crystal & system & theory & Hirshfeld charge on the Fe atom [e] & Hirshfeld spin population on the Fe atom \\
\hline
gaseous Fe(C2Me2)(CO)4⁻ & doublet, in loosely held pieces, anion of: (2-butyne)tetracarbonyliron & ωB97X-D3(BJ) & -0.15 & 0.82 \\